Si: the Si(001) surface with 1 B, 2 Cl and 2 H added, structure 449813
functional: PBEsol
E_rel (start = 0): -0.15 eV